Computed values

LAK on r2SCAN geometries run on amorphous InGaZnO4 (cooled at 270 K/ps), Ga atom (bonded to 4 O; 3.48 Å from the defect) at an O vacancy holding one H (charge -1; as H on metal; the missing O was bonded to 2 In and 1 Ga; nearest metals Zn at 1.7 Å, In at 2.0 Å, In at 2.5 Å, Zn at 3.0 Å and Ga at 3.5 Å) (remark: such values missed their lab check; a learned potential made the glass; it may ionize in a larger cell; metals trap two of the electrons, and in HSE06 such forms are almost never as stable as charge +1) finished: nuclear quadrupole coupling constant C_Q of ⁷¹Ga = 19.3 MHz